Simulation summary

Task: estimate the optB88-vdW result for tetragonal MgNb2O6 (magnesium niobate) [P-421m] (remark: doubtful: it includes the strain energy of another functional's geometry).
Answer: total energy with respect to the P42/mnm-ordered phase 3.621 meV per atom

Task: estimate the PET-OMat-S (machine-learned potential) result for monoclinic Al1 Bi1 Ga2 P4 [Pm].
Answer: Hill-averaged shear modulus GH 21.53 GPa, Young's modulus (Voigt–Reuss–Hill average) 56.68 GPa, Poisson's ratio (Hill) 0.316, vL (polycrystal) 4.234 km s⁻¹, transverse acoustic velocity vT in polycrystalline form 2.194 km s⁻¹ and θD from elastic constants 256.5 K

Task: estimate the GGA-PBEsol result for Sc2InN3 [C2/m] (C2/m order with 44% unlike pairs).
Answer: cell volume per atom 11.7 Å³/atom

Q: What does r²SCAN+D3(BJ) give for hexagonal Mo1 Se4 W1 [P-6m2] ((0001) biaxial strain, ε = -1%)?
A: The εzz (z normal to the (0001) plane) is 0.405 %.

Q: What does LDA give for rhombohedral Bi1 Sb1 Se2 Te1 [R3m] ((0001) biaxial strain, ε = +1.2%)?
A: The cell volume per atom is 28.5 Å³/atom.

Task: estimate the GGA-PBE result for monoclinic Co5 Ni1 Ru1 [Cm] (-1.2% uniaxial strain parallel to [010]).
Answer: net spin moment 1.23 μ_B/atom

Task: estimate the r²SCAN result for monoclinic Nb1 Ta1 Te5 [Pm].
Answer: electronic density of states near the Fermi level (within about 0.2 eV) 0.685 states/eV per atom

Q: What does PET-OMat-S (machine-learned potential) give for tetragonal Al2 Ga1 In1 N4 [P-42m]?
A: The frequency of the lowest Γ-point optical mode (negative values denote imaginary frequencies) is 153.3 cm^-1.

Q: What does GGA-PBEsol give for BaPbSn2O6 [P4/mmm]?
A: The lattice constant a is 4.107 Å, the c is 8.204 Å, the density ρ is 8.136 g/cm³, the average nearest-neighbor distance is 2.216 Å, the minimum first-shell distance around Sn is 2.029 Å and the longest Sn–X distance (X = first-shell neighbor) is 2.073 Å.

Task: estimate the PBE+D3(BJ) result for trigonal Mo1 S8 V1 W2 [P3m1] (at 0.5 gigapascals).
Answer: net spin moment 0.06 μ_B/atom

Task: estimate the GGA-PBE result for monoclinic Co2 Rh1 [C2/m].
Answer: average distance from the Rh site to its 12 nearest neighbors 2.601 Å

Q: What does GGA-PBE give for In5AlP6 [Pm]?
A: The minimum first-shell distance around In is 2.550 Å and the longest In–X distance (X = first-shell neighbor) is 2.618 Å.

Q: What does SevenNet-0 (machine-learned potential) give for Tl3PBr6 [Fm-3m] (at 1 GPa)?
A: The cell volume per atom is 34.1 Å³/atom.

Q: What does PET-OMat-S (machine-learned potential) give for rhombohedral C5 Hf1 Si4 [R3m] (remark: without LO-TO splitting)?
A: The highest-frequency Γ mode without LO–TO splitting is 868 cm^-1.

Task: estimate the r²SCAN+D3(BJ) result for trigonal Ga1 In3 S2 Te2 [P3m1] ((0001) biaxial strain, ε = -0.75%).
Answer: εzz (z normal to the (0001) plane) 0.467 %

Task: estimate the GGA-PBE result for trigonal Co1 Cu1 Pt1 [P3m1].
Answer: electronic density of states near the Fermi level (within about 0.2 eV) 0.985 states/eV per atom, mean carrier speed at the Fermi energy 3.524 10⁵ m/s, spin polarization near the Fermi level -63.74 % and maximum spin magnetic moment on a single atom 1.799 Bohr magnetons